DFT results

* otherwise clean InAs(001)-β2(2×4), reaction CH3* → CH3(g) (desorption of a radical) at a surface As atom, a neighbouring As bears nothing, the dimer is a top one, 2.96 nm² cell: r2SCAN+rVV10 As-C bond length before breaking 1.97 Å